DFT results

Within r2SCAN+SOC, BaZnGa [P63/mmc] is found to have a density of states within about 0.2 eV of the Fermi level of 0.805 states/eV per atom.